First-principles data

Crystal & Space group & System & Functional & Specific surface energy [J m⁻²] \\
\hline
Fr2SnI4 & #139 & (0 0 1) surface plane, 9.6-Å-thick slab & PET-MAD-S 1.6+D3(BJ) (machine-learned potential) & 0.1 \\